hydroxylated hexagonal La2O3(0001) (10.0 OH/nm²), surface O atom (bonded to H and La, and to Ta of the adsorbate; donating an H bond to O; 0.3 Å above the adsorbate-free surface's top heavy atom) beside the adsorbed product of the step O-Ta(NMe2)4* + H2O → O-Ta(NMe2)3(OH)* + HNMe2 (earlier: Ta(NMe2)5 binds at O-H and loses NMe2 as HNMe2), coverage 0.83 per nm² / r2SCAN ΔSCF on r2SCAN+rVV10 geometries (remark: its lab check passed, but had no case like this; one of several forms of this termination; the surface is metastable, as it has a lower form; the substrate's O line converged slowly; the product may have lower forms) / initial-state part of the O 1s shift (relative to the substrate's own line): 1.10 eV